Simulation summary

α-GeTe (space group R3m), at 300 K; r2SCAN+rVV10; third-order anharmonic force in classically sampled thermal configurations as a percent of the harmonic force: 22; percent 4-phonon contribution to τ⁻¹ of heat-carrying phonons: 15; 100 × κ_C/(κ_P + κ_C): 2
Ta (space group P-421m), 600 K; r2SCAN; third-order anharmonic force in classically sampled thermal configurations as a percent of the harmonic force: 13; percent 4-phonon contribution to τ⁻¹ of heat-carrying phonons: 6; 100 × κ_C/(κ_P + κ_C): 8
InGeSbO6 (space group P42nm), 600 K; r2SCAN; third-order anharmonic force in classically sampled thermal configurations as a percent of the harmonic force: 18; percent 4-phonon contribution to τ⁻¹ of heat-carrying phonons: 6; 100 × κ_C/(κ_P + κ_C): 8
Hf3GeO8 (space group P-43m), at 600 K; r2SCAN; third-order anharmonic force in classically sampled thermal configurations as a percent of the harmonic force: 16; percent 4-phonon contribution to τ⁻¹ of heat-carrying phonons: 10; 100 × κ_C/(κ_P + κ_C): 16
Zn2Sn2AsP3 (space group C2), at 300 K; r2SCAN; third-order anharmonic force in classically sampled thermal configurations as a percent of the harmonic force: 17; percent 4-phonon contribution to τ⁻¹ of heat-carrying phonons: 10; 100 × κ_C/(κ_P + κ_C): 0.00
Ba2HOAt (space group C2/m), 600 K; r2SCAN+rVV10; third-order anharmonic force in classically sampled thermal configurations as a percent of the harmonic force: 28; percent 4-phonon contribution to τ⁻¹ of heat-carrying phonons: 21; 100 × κ_C/(κ_P + κ_C): 18
intermetallic Sc2Zr3Fe2 (space group C2/m), 300 K; r2SCAN; third-order anharmonic force in classically sampled thermal configurations as a percent of the harmonic force: 15; percent 4-phonon contribution to τ⁻¹ of heat-carrying phonons: 3; 100 × κ_C/(κ_P + κ_C): 3
Ba3Se2S (space group Immm), 600 K; r2SCAN+rVV10; third-order anharmonic force in classically sampled thermal configurations as a percent of the harmonic force: 26; percent 4-phonon contribution to τ⁻¹ of heat-carrying phonons: 16; 100 × κ_C/(κ_P + κ_C): 7